formula	case	method	remark	result
amorphous Al2O3 with 7.2 OH per nm²	surface Al atom (bonded to 5 O, and to O of the adsorbate; 1.8 Å below the adsorbate-free surface's top heavy atom) beside intact adsorbed 2,2,6,6-tetramethyl-3,5-heptanedione (enol), coverage 0.45 per nm²	HSE06 ΔSCF on r2SCAN+rVV10 geometries	its lab check passed, but had no case like this; one small patch, and a learned potential made the glass; the surface is metastable, as it has a lower form; its calibration, in a metal, may not carry over	Al 2p3/2 core ionization energy (relative to the vacuum level of the surface with no adsorbate, calibrated using one experimental peak) 80.01 eV
AlN(10-10), with one F on each top Al and one H on each top N	surface Al atom (bonded to F and 3 N, and to N of the adsorbate; 1.2 Å below the adsorbate-free surface's top heavy atom) beside intact adsorbed Hf(NMe2)4, coverage 1.08 per nm²	r2SCAN ΔSCF on r2SCAN+rVV10 geometries	its lab check passed, but had no case like this; its calibration, in a metal, may not carry over	Al 2p3/2 core ionization energy (relative to the vacuum level of the surface with no adsorbate, calibrated using one experimental peak) 80.81 eV
adsorbate-free Al (111) facet	surface Al atom (bonded to 9 Al, and to C of the adsorbate; 0.1 Å above the adsorbate-free surface's top heavy atom) beside reacted hexafluorobutadiene (split into 2 × F (on Al) and C4F4 (on Al)), coverage 0.91 per nm²	RPBE ΔSCF on r2SCAN+rVV10 geometries	its lab check passed, but had no case like this; other products may be lower	EB(Al 2p3/2) (EF = 0, calibrated to one experimental line) 72.79 eV; binding energy offset of the aluminum 2p3/2 photoemission peak from the substrate's own peak 0.15 eV
TiN(111), with a full layer of O in the places of the next N, and H on one O in three	Al atom (in C2H6Al; bonded to 2 C, and to 2 O of the surface) of the adsorbed product of the step O-H* + AlMe3 → O-AlMe2* + CH4, coverage 1.08 per nm²	PBEsol ΔSCF on r2SCAN+rVV10 geometries	its lab check passed, but had no case like this; an idealized termination; its calibration, in a metal, may not carry over; the product may have lower forms	EB(Al 2p3/2) (EF = 0, calibrated to one experimental line) 73.51 eV
hydroxylated monoclinic HfO2(001), with 7.6 bridging OH per nm²	Al atom (in AlCl2; bonded to 2 Cl, and to 3 O of the surface) of the adsorbed product of the step O-H* + AlCl3 → O-AlCl2* + HCl, coverage 0.95 per nm²	HSE06 ΔSCF on r2SCAN+rVV10 geometries	its lab check passed, but had no case like this; its calibration, in a metal, may not carry over; the product may have lower forms	Al 2p3/2 core ionization energy (relative to the vacuum level of the surface with no adsorbate, calibrated using one experimental peak) 79.30 eV
bare NiAl(110)	surface Al atom (bonded to 6 Ni and 4 Al, and to Cl and W of the adsorbate; 0.1 Å above the adsorbate-free surface's top heavy atom) beside intact adsorbed WCl6, coverage 1.08 per nm²	RPBE ΔSCF on r2SCAN+rVV10 geometries	its lab check passed, but had no case like this; partly dissociated, with a bond stretched by over 18%; may be in another magnetic state; its calibration, in a metal, may not carry over; at best metastable, as a reacted form is lower	EB(Al 2p3/2) (EF = 0, calibrated to one experimental line) 72.85 eV
(101)-oriented α-cristobalite SiO₂ with a single-silanol surface concentration of 4.9 × 10¹⁴ cm⁻²	Al atom (in C2H6Al; bonded to H and C, and to 2 O of the surface) of the adsorbed product of the step O-AlEt2* → O-AlHEt* + CH2=CH2 (earlier: AlEt3 monomer binds at O-H and loses Et as C2H6), coverage 0.61 per nm²	HSE06 ΔSCF on r2SCAN+rVV10 geometries	its lab check passed, but had no case like this; its calibration, in a metal, may not carry over; the product may have lower forms	Al 2p3/2 core ionization energy (relative to the vacuum level of the surface with no adsorbate, calibrated using one experimental peak) 79.16 eV
adsorbate-free Co (0001) facet	Al atom (bonded to 4 Co of the surface) of the adsorbed product of the step AlMe* → Al* + Me* (earlier: AlMe3 monomer dissociates at its bond to Me, then the fragment gives Me to the face), coverage 1.19 per nm²	r2SCAN ΔSCF on r2SCAN+rVV10 geometries	its lab check passed, but had no case like this; its calibration, in a metal, may not carry over; the product may have lower forms	EB(Al 2p3/2) (EF = 0, calibrated to one experimental line) 72.13 eV